* Mg4N2Se (Cmcm): DD-r2SCANH calculated energy band gap 2.40 eV
* ordered GeS0.25Se0.25Te0.5 (R3m), at 6 GPa: HISS calculated energy band gap 0.34 eV
* Sc2O2S (scandium oxysulfide) (C2/c): r2SCAN meta-GGA m_h* (harmonic average over directions) 0.871 m_e, isotropic shear modulus μ (Hill approximation) 50.87 GPa, Hill Young's modulus E_H 136.4 GPa, polycrystalline Poisson's ratio ν (Hill average) 0.341, longitudinal wave speed c_L in a polycrystal 7.573 km/s
* TiCuAl2 (R3m): PET-OMat-S (machine-learned potential) (remark: without LO-TO splitting) top zone-centre optical mode 326 1/cm